## α-cristobalite SiO2(101) with 4.9 single silanols per nm², reaction O-VCl3* + H2O → O-VCl2(OH)* + HCl (co-reactant's ligand exchange; following O-H* + VCl4 → O-VCl3* + HCl; the grafted V is bonded to one O and one OH of the surface), 1.63 nm² cell
r2SCAN+rVV10 results
remark: this method missed its lab check on barriers
Ea from the adsorbed state: 0.78 eV
TS energy vs. separated reactants: -0.29 eV
reverse barrier from the adsorbed products: 0.08 eV
effective energy barrier including the desorption step (largest climb from any state to any later state): 1.18 eV